Simulation summary

crystal, system, theory, remark, isotropic ⁶⁹Ga hyperfine coupling [MHz], principal ⁶⁹Ga hyperfine value (smallest in size) [MHz], principal ⁶⁹Ga hyperfine value (middle in size) [MHz], principal ⁶⁹Ga hyperfine value (largest in size) [MHz]
a-GaZnO (Ga:Zn = 1:5), "Ga atom (neighbours O at 1.82, 1.86, 1.86 and 1.91 Å; nearest metal Zn at 2.82 Å; 2.09 Å from the defect) at an O vacancy (charge +1; the missing O was bonded to 2 Ga and 1 Zn; nearest metals Ga at 1.6 Å, Zn at 1.8 Å, Ga at 2.1 Å, Zn at 3.4 Å and Zn at 3.4 Å)", DFT-r2SCAN, not checked against measurements; a learned potential made the glass; this method's Ga and In couplings were 30 to 70% too small in two measured radicals; the isotropic part lacks core polarization; this form is never the stable one in HSE06, -28.2, -27.9, -28.1, -28.7